Calculated properties

crystal; space group; system; theory; remark; result
CrZrCN; R3m; (11-20) surface, 7.9 Å film; HSE06 hybrid DFT; not the ground state; "DOS near EF (about ±0.2 eV) 0.164 states/eV per atom; near-EF spin polarization -26.93 %; maximum local spin moment 2.350 μ_B"
Sn2ZnPdSr; -; (100)-oriented slab, about 9 Å thick, orientation given in the ordered crystal's axes, with platinum in place of the outermost palladium; DFT (PBEsol); doubtful; DOS near EF (about ±0.2 eV) 0.568 states/eV per atom